## substitutional Sc at a site 4.1 Å below the Cu(111) surface
RPBE on rescaled rev-vdW-DF2 geometries results
remark: the same calculation in rev-vdW-DF2 missed its lab check on pure metals
substitution energy (Sc taken from solid Sc, Cu returned to solid Cu): -0.17 eV

## In substituted for one N atom 4.3 Å below the TiN(100) surface
RPBE on rescaled rev-vdW-DF2 geometries results
remark: the same calculation in rev-vdW-DF2 missed its lab check on pure metals; run without spin, though it may be magnetic
substitution energy (In taken from gaseous InH3 minus 3/2 H2, N returned to gaseous NH3 minus 3/2 H2): 8.28 eV

## Hf in place of one Ti atom 4.6 Å below the Si/Ti-terminated C54-TiSi2(131) surface, axes a < b < c
r2SCAN+rVV10 on rescaled rev-vdW-DF2 geometries results
remark: the same calculation in rev-vdW-DF2 missed its lab check on pure metals
substitution energy (Hf taken from solid Hf, Ti returned to solid Ti): 0.35 eV

## substitutional Zr at a site 0.7 Å below the Mo(111) surface
r2SCAN+rVV10 on rescaled rev-vdW-DF2 geometries results
remark: the same calculation in rev-vdW-DF2 missed its lab check on pure metals
substitution energy (Zr taken from solid Zr, Mo returned to solid Mo): -0.22 eV
segregation energy (from the like site 5.2 Å deep, negative if this site is favored): -0.36 eV

## palladium replacing one silicon atom in the topmost atomic plane of the nickel/silicon-terminated (010) surface of NiSi, shortest axis b, longest axis c
r2SCAN+rVV10 on rescaled rev-vdW-DF2 geometries results
remark: the same calculation in rev-vdW-DF2 missed its lab check on pure metals
substitution energy (Pd taken from solid Pd, Si returned to solid Si): 0.50 eV
segregation energy (from the like site 5.0 Å deep, negative if this site is favored): -1.07 eV

## substitutional Sc at a site 3.7 Å below the Rh(100) surface
BEEF-vdW on rescaled rev-vdW-DF2 geometries results
remark: the same calculation in rev-vdW-DF2 missed its lab check on pure metals
substitution energy (Sc taken from solid Sc, Rh returned to solid Rh): -2.00 eV

## Sn_Ti in a-Ti35Al15N50, mean value over the sites sampled
RPBE on r2SCAN geometries results
remark: not checked against measurements; a learned potential made the glass
substitution energy (against bulk Sn and bulk Ti): 4.07 eV

## Cu substituting for one Ti atom in the first layer of the Ti(0001) surface
RPBE on rescaled rev-vdW-DF2 geometries results
remark: the same calculation in rev-vdW-DF2 missed its lab check on pure metals; magnetic, but relaxed without spin
substitution energy (Cu taken from solid Cu, Ti returned to solid Ti): -0.44 eV
segregation energy (from the like site 4.5 Å deep, negative if this site is favored): -0.53 eV

## Hf_Ta in a-Ir45Ta55, mean value over the sites sampled
PBEsol on r2SCAN geometries results
remark: not checked against measurements; a learned potential made the glass; only 2 sites gave a value
substitution energy (against bulk Hf and bulk Ta): 0.12 eV

## substitutional H atom in the topmost atomic layer of the stepped Ir(211) surface, H at the side of the vacancy, vacancy formation included
r2SCAN+rVV10 on rescaled rev-vdW-DF2 geometries results
remark: the same calculation in rev-vdW-DF2 missed its lab check on pure metals
substitution energy (H taken from gaseous ½ H2, Ir returned to solid Ir): -0.38 eV
segregation energy (from the like site 4.6 Å deep, negative if this site is favored): -2.32 eV

## Ni(100) (FM state) with Br on one Ni site 3.4 Å deep
r2SCAN+rVV10 on rescaled rev-vdW-DF2 geometries results
remark: the same calculation in rev-vdW-DF2 missed its lab check on pure metals
substitution energy (Br taken from gaseous HBr minus ½ H2, Ni returned to ferromagnetic solid Ni): 3.05 eV
segregation energy (from the like site 5.2 Å deep, negative if this site is favored): -0.06 eV

## rhodium incorporated at one Si lattice site 4.2 Å beneath the TaSi2(10-12) surface (Si-terminated)
rev-vdW-DF2 results
remark: this method missed its lab check on pure metals
substitution energy (Rh taken from solid Rh, Si returned to solid Si): 1.14 eV

## Hf_Mo defect at a depth of 2.3 Å in Mo/Si-terminated tetragonal MoSi2(110)
rev-vdW-DF2 results
remark: this method missed its lab check on pure metals
substitution energy (Hf taken from solid Hf, Mo returned to solid Mo): 0.76 eV
segregation energy (from the like site 4.6 Å deep, negative if this site is favored): -0.16 eV

## Sb on Ta's site in amorphous Ta39Al14N47, mean over sites
RPBE on r2SCAN geometries results
remark: not checked against measurements; a learned potential made the glass
substitution energy (against bulk Sb and bulk Ta): 2.78 eV

## Cu in place of one Ti atom 1.1 Å below the Si/Ti-terminated Ti5Si3(0001) surface
RPBE on rescaled rev-vdW-DF2 geometries results
remark: the same calculation in rev-vdW-DF2 missed its lab check on pure metals
substitution energy (Cu taken from solid Cu, Ti returned to solid Ti): 1.75 eV
segregation energy (from the like site 3.8 Å deep, negative if this site is favored): 0.34 eV

## zirconium incorporated at one Al lattice site 5.4 Å beneath the Al3Ti(110) surface (Al-terminated)
r2SCAN+rVV10 on rescaled rev-vdW-DF2 geometries results
remark: the same calculation in rev-vdW-DF2 missed its lab check on pure metals
substitution energy (Zr taken from solid Zr, Al returned to solid Al): 1.36 eV